DFT results

stepped Si(001)-(2×1) with rebonded SB steps, H-terminated except at the reaction site, reaction SiH3CH3(g) → SiH2CH3* + H* (dissociative adsorption) at the two atoms of the upper terrace's last dimer (bare Si and bare Si), surface cell area 4.73 nm² | r²SCAN+rVV10 (remark: this method missed its lab check on barriers) | Ea (relative to the adsorbed state) 0.17 eV | transition-state energy relative to the separated reactants -0.16 eV | reverse activation barrier Ea(rev) 2.13 eV | overall energy barrier (largest rise from any state to a later one) 0.17 eV
OH-terminated amorphous SiO2 (4.1 OH nm⁻²), etch step (*O)2Si(OH)2 + H2O(g) + H2O(g) → (*O)Si(OH)3 + *OH + H2O(g) (H2O breaking the Si-O back bond, with a second H2O as the proton's relay; once the site has reacted with 1 H2O), reaction site: Si, initial bonds to O: 1.62, 1.63, 1.63 and 1.64 Å, bond broken: 1.63 Å, cell area: 1.45 nm² | rev-vdW-DF2//r²SCAN+rVV10 (remark: r2SCAN+rVV10 missed its lab check on barriers; a higher saddle may lie on the way; one patch of a glass that a learned potential made; one site of one small amorphous model; the surface is metastable, as it has a lower form) | forward barrier from the adsorbed state 1.15 eV | transition-state energy relative to the separated reactants -0.20 eV | reverse barrier from the adsorbed products 0.73 eV